DFT results

The (10-10) surface of La3In2Ga (space group #164) (18.8 Å thick layer) was studied in r2SCAN+SOC, where its DOS within ~0.2 eV of EF equals 0.543 states/eV per atom.